Calculated properties

| Formula | Space group | System | Theory | Mean nearest-neighbor separation [Å] | Film thickness (nucleus to nucleus) [Å] | Minimum distance between any two atoms [Å] |
|---|---|---|---|---|---|---|
| CoNiAl2 | P21 | (100) surface, 4.6 Å film | DFT (PBEsol) | 2.341 | 2.981 | 2.301 |
| L10 NiFe(110) surface | P4/mmm | 10.5 Å film | DFT (PBEsol) | 2.448 | 8.714 | 2.426 |